Crystal & System & Method & Remark & Result \\
\hline
gaseous SiCl3(dmae) & name: trichloro(2-dimethylaminoethoxy)silane & binary-encounter-Bethe (BEB) theory on Hartree-Fock orbitals with an ωB97M-V threshold & this method missed its lab check & maximum total electron-impact ionization cross section 24.8 Å² \\
gaseous SiCp & name: (cyclopentadienyl)silicon & binary-encounter-Bethe (BEB) theory on Hartree-Fock orbitals with an ωB97M-V threshold & this method missed its lab check & maximum total electron-impact ionization cross section 15.1 Å² \\
gaseous EtCp & name: ethylcyclopentadienyl radical & binary-encounter-Bethe (BEB) theory on G0W0 levels//ωB97X-D3(BJ) & this method missed its lab check & maximum total electron-impact ionization cross section 18.0 Å² \\
gaseous AlCl3(py) & name: trichloro(pyridine)aluminium & binary-encounter-Bethe (BEB) theory on Hartree-Fock orbitals with an ωB97M-V threshold & this method missed its lab check & maximum total electron-impact ionization cross section 22.8 Å² \\
gaseous FNO & name: nitrosyl fluoride & binary-encounter-Bethe (BEB) theory on Hartree-Fock orbitals with an ωB97M-V threshold & this method missed its lab check & maximum total electron-impact ionization cross section 3.63 Å² \\
gaseous SiH3(NSi2H6) & name: trisilylamine (TSA) & binary-encounter-Bethe (BEB) theory on G0W0 levels//ωB97X-D3(BJ) & this method missed its lab check & maximum total electron-impact ionization cross section 15.0 Å² \\
gaseous SiH2(SMe) & name: dihydrido(methanethiolato)silicon & binary-encounter-Bethe (BEB) theory on Hartree-Fock orbitals with an ωB97M-V threshold & this method missed its lab check & maximum total electron-impact ionization cross section 10.8 Å² \\
gaseous C2F3Cl & name: chlorotrifluoroethylene & binary-encounter-Bethe (BEB) theory on G0W0 levels//ωB97X-D3(BJ) & this method missed its lab check & maximum total electron-impact ionization cross section 9.69 Å² \\
gaseous Hf(OiPr)2 & name: diisopropoxohafnium & binary-encounter-Bethe (BEB) theory on G0W0 levels//ωB97X-D3(BJ) & not checked against measurements & maximum total electron-impact ionization cross section 26.8 Å²; peak position of the electron-impact ionization cross section 72 eV \\
gaseous SiH(NH2) & name: amidohydridosilicon & binary-encounter-Bethe (BEB) theory on Hartree-Fock orbitals with an ωB97M-V threshold & this method missed its lab check & maximum total electron-impact ionization cross section 6.64 Å² \\
gaseous TePh2 & name: diphenyltellurium & binary-encounter-Bethe (BEB) theory on Hartree-Fock orbitals with an ωB97M-V threshold & this method missed its lab check & maximum total electron-impact ionization cross section 30.0 Å² \\
gaseous MoPhF5 & name: pentafluoro(phenyl)molybdenum & binary-encounter-Bethe (BEB) theory on G0W0 levels//ωB97X-D3(BJ) & not checked against measurements & maximum total electron-impact ionization cross section 22.9 Å²; peak position of the electron-impact ionization cross section 92 eV \\
gaseous Zr(NEt2) & name: (diethylamido)zirconium & binary-encounter-Bethe (BEB) theory on G0W0 levels//ωB97X-D3(BJ) & not checked against measurements; a ground state's spin is unsure & maximum total electron-impact ionization cross section 21.7 Å²; peak position of the electron-impact ionization cross section 62 eV \\
gaseous GaMe2(NHtBu) & name: (tert-butylamido)dimethylgallium & binary-encounter-Bethe (BEB) theory on G0W0 levels//ωB97X-D3(BJ) & this method missed its lab check & maximum total electron-impact ionization cross section 24.1 Å² \\
gaseous TeCl(OtBu) & name: (tert-butoxo)chlorotellurium & binary-encounter-Bethe (BEB) theory on Hartree-Fock orbitals with an ωB97M-V threshold & this method missed its lab check & maximum total electron-impact ionization cross section 19.3 Å² \\
gaseous Hf(SMe)4 & name: tetrakis(methanethiolato)hafnium & binary-encounter-Bethe (BEB) theory on G0W0 levels//ωB97X-D3(BJ) & not checked against measurements & maximum total electron-impact ionization cross section 34.1 Å²; peak position of the electron-impact ionization cross section 64 eV \\
gaseous Al(C5Me5)Me2 & name: dimethyl(pentamethylcyclopentadienyl)aluminium & binary-encounter-Bethe (BEB) theory on Hartree-Fock orbitals with an ωB97M-V threshold & this method missed its lab check & maximum total electron-impact ionization cross section 32.6 Å² \\
gaseous Al(tBu)Cl2 & name: (tert-butyl)dichloroaluminium & binary-encounter-Bethe (BEB) theory on Hartree-Fock orbitals with an ωB97M-V threshold & this method missed its lab check & maximum total electron-impact ionization cross section 19.1 Å² \\
gaseous GaOBr & name: bromooxogallium & binary-encounter-Bethe (BEB) theory on G0W0 levels//ωB97X-D3(BJ) & this method missed its lab check & maximum total electron-impact ionization cross section 8.58 Å² \\
gaseous Mo(C2H4)(CO) & name: carbonyl(ethylene)molybdenum & binary-encounter-Bethe (BEB) theory on G0W0 levels//ωB97X-D3(BJ) & not checked against measurements; a ground state's spin is unsure & maximum total electron-impact ionization cross section 16.6 Å²; peak position of the electron-impact ionization cross section 68 eV \\
gaseous Y(OAc)3 & name: tris(acetato)yttrium & binary-encounter-Bethe (BEB) theory on G0W0 levels//ωB97X-D3(BJ) & not checked against measurements & maximum total electron-impact ionization cross section 27.1 Å²; peak position of the electron-impact ionization cross section 88 eV \\
gaseous Y(OH)(OEt)2 & name: diethoxo(hydroxo)yttrium & binary-encounter-Bethe (BEB) theory on Hartree-Fock orbitals with an ωB97M-V threshold & not checked against measurements & maximum total electron-impact ionization cross section 20.1 Å²; peak position of the electron-impact ionization cross section 82 eV \\
gaseous SiHEt3 & name: triethylsilane & binary-encounter-Bethe (BEB) theory on G0W0 levels//ωB97X-D3(BJ) & this method missed its lab check & maximum total electron-impact ionization cross section 22.3 Å² \\
gaseous Fe(allyl)2 & name: bis(allyl)iron & binary-encounter-Bethe (BEB) theory on G0W0 levels//ωB97X-D3(BJ) & not checked against measurements & maximum total electron-impact ionization cross section 21.4 Å²; peak position of the electron-impact ionization cross section 75 eV \\